DFT results

According to PBEsol on r2SCAN geometries, vacancy-mediated migration of Zn in RuAl [Pm3̄m] (Ru-site substitutional–vacancy pair, vacancy also on the Ru site) (remark: the same calculation in r2SCAN missed its lab check; an upper bound) has an Ea for diffusion at constant cv of 2.27 eV. According to RPBE on r2SCAN geometries, vacancy-mediated migration of Mo in CuAl₂ [I4/mcm] (Al-site substitutional–vacancy pair, vacancy also on the Al site) (remark: the same calculation in r2SCAN missed its lab check) has an Ea for diffusion at constant cv of 0.80 eV. At the PBEsol on r2SCAN geometries level, vacancy-mediated migration of Mn in TaSi₂ [P6₂22] (Ta-site substitutional–vacancy pair, vacancy also on the Ta site) (remark: the same calculation in r2SCAN missed its lab check; an upper bound; a lower path may be missing) shows an Ea for diffusion at constant cv of 5.52 eV. At the RPBE on r2SCAN geometries level, vacancy-mediated migration of Ti in NiAl [Pm3̄m] (Ni-site substitutional–vacancy pair, vacancy also on the Ni site) (remark: the same calculation in r2SCAN missed its lab check; an upper bound) shows an Ea for diffusion at constant cv of 2.30 eV. According to RPBE on r2SCAN geometries, vacancy-mediated migration of W in HfN [Fm3̄m] (Hf-site substitutional–vacancy pair, vacancy also on the Hf site) (remark: the same calculation in r2SCAN missed its lab check) has an Ea for diffusion at constant cv of 3.80 eV. According to r2SCAN meta-GGA, vacancy-mediated migration of Rh in TiSi₂ [Fddd] (replacing titanium, with a titanium-site vacancy as its partner, axes labelled in order of increasing length a, b, c) (remark: this method missed its lab check; an upper bound) has an Ea for diffusion at constant cv of 3.56 eV. At the RPBE on r2SCAN geometries level, vacancy-mediated migration of Ni in WSi₂ [I4/mmm] (W-site substitutional–vacancy pair, vacancy also on the W site) (remark: the same calculation in r2SCAN missed its lab check; may not be converged with the cell's size; an upper bound) shows an Ea for diffusion at constant cv of 6.05 eV. According to PBEsol on r2SCAN geometries, Ni migration by the vacancy mechanism in Ti5Si3 [P63/mcm] (on Ti's site, paired with a vacancy of Ti) (remark: the same calculation in r2SCAN missed its lab check; a lower electronic state may exist) has an Ea for diffusion at constant cv of 2.41 eV. At the PBEsol on r2SCAN geometries level, vacancy-mediated migration of Mn in Ti₂N [P4₂/mnm] (Ti-site substitutional–vacancy pair, vacancy also on the Ti site) (remark: the same calculation in r2SCAN missed its lab check) shows an Ea for diffusion at constant cv of 1.97 eV.